At the r2SCAN+rVV10 level, the etch step (*O)3Si(NH2) + HF(g) + H2O(g) → (*O)2SiF(NH2) + *OH + H2O(g) (HF breaking the Si-O back bond, with H2O as the proton's relay) on α-cristobalite SiO2(101) with 4.9 NH2 per nm² (1.63 nm² cell) (remark: this method missed its lab check on barriers; a lower path may exist; the surface is metastable, as it has a lower form) shows a forward barrier from the adsorbed state of 1.46 eV, an ETS (relative to separated reactants) of 0.09 eV and a backward barrier from the surface-bound products of 0.36 eV.